Computed values

Within r²SCAN+rVV10, the TiN/Al$_{0.67}$Sc$_{0.33}$N/TiN stack in short circuit ((0001)-oriented wurtzite film, Ti-terminated (111) electrodes) (8 cation planes, ordered alloy, zigzag minority-cation chains, rock-salt TiN matched to film, abrupt, single domain, W-for-metal swap in the first electrode plane at the top interface, polarized away from the top interface) (remark: not checked against measurements) is found to have a mean out-of-plane polar cation–anion displacement δ$_z$ in the bulk crystal of 0.50 Å.
Within r²SCAN+rVV10, a shorted capacitor of polar (Pca21) Hf0.5Zr0.5O2 (001) on Ti-ended TiN(111) and under Ir(111) (8 cation planes thick, ordered alloy, rock-salt TiN and fcc Ir strained to fit the film, abrupt single-domain model, polarization counted from cubic fluorite, polarized toward the top interface) (remark: not checked against measurements) is found to have a mean out-of-plane polar cation–anion displacement δ$_z$ in the bulk crystal of 0.29 Å.